## C on O's site with added H near the interface of amorphous HfO2 on amorphous InGa3Zn2O8, 6.8 Å into the amorphous InGa3Zn2O8 from interface 2
HISS results
remark: one site in one model; one charge is only metastable; the glass itself may hold the carrier; includes a wider rearrangement of the stack; an unsure charge correction; the same calculation in HSE06 missed its lab check
+3/+2 trap level above the valence band edge of amorphous InGa₃Zn₂O₈: 4.60 eV